DFT results

## cubic diamond (carbon)
HSE06@PBE results
computed minimum vertical band gap: 6.907 eV
measured: smallest direct gap = 7.3 eV (diamond, 298 K)

## Al3InMg2O8 in Cm, -0.8% (100) biaxial strain
DFT-PBEsol results
computed minimum vertical band gap: 3.161 eV

## Na3PAs2I2 in Fmm2
RPBE results
computed minimum vertical band gap: 1.157 eV

## Mo3S4Te4W in Pm, +3% (001) biaxial strain
rev-vdW-DF2 results
computed minimum vertical band gap: 0.879 eV

## TiSiC2 in P3m1
DFT-HSE06 results
computed minimum vertical band gap: 1.655 eV

## ordered Sb2Se0.5Te2.5 in Cm, under an applied pressure of 3 GPa
HSEsol results
remark: doubtful: the gap is so narrow that the bands may be crossed or inverted
computed minimum vertical band gap: 0.147 eV

## Ge2O8SiSn in C2/m
DFT-r2SCAN results
computed minimum vertical band gap: 2.581 eV

## ordered Sc0.6In0.4N in R-3m, [0001] axis strained uniaxially by -2.4%
vdW-DF-cx results
computed minimum vertical band gap: 1.987 eV